Computed values

Solute Mo atoms in aluminum in Fm-3m, cubic was studied in PBEsol on r2SCAN geometries (remark: the same calculation in r2SCAN missed its lab check on differences between solutes), where its equilibrium activation energy of diffusion by vacancies, from its most stable site equals 2.96 eV.
Solute Ir atoms in osmium in P63/mmc, hexagonal was studied in PBEsol on r2SCAN geometries (remark: the same calculation in r2SCAN missed its lab check on differences between solutes), where its equilibrium activation energy of diffusion by vacancies, from its most stable site equals 6.58 eV.
Within RPBE on r2SCAN geometries, solute Sn atoms in rhenium in P63/mmc, hexagonal (remark: the same calculation in r2SCAN missed its lab check on differences between solutes) is found to have an equilibrium activation energy of diffusion by vacancies, from its most stable site of 4.48 eV.
Dissolved K in Ag in Fm-3m was studied in optB86b-vdW on r2SCAN geometries (remark: the same calculation in r2SCAN missed its lab check on differences between solutes), where its equilibrium activation energy of diffusion by vacancies, from its most stable site equals 1.20 eV.
Within DFT-r2SCAN, solute In atoms in zirconium in P63/mmc, hexagonal (remark: this method missed its lab check on differences between solutes) is found to have an equilibrium activation energy of diffusion by vacancies, from its most stable site of 3.08 eV.
Within PBEsol on r2SCAN geometries, solute Fe atoms in titanium in P63/mmc, hexagonal (remark: the same calculation in r2SCAN missed its lab check on differences between solutes; this route is in doubt) is found to have an equilibrium activation energy of diffusion by vacancies, from its most stable site of 2.77 eV.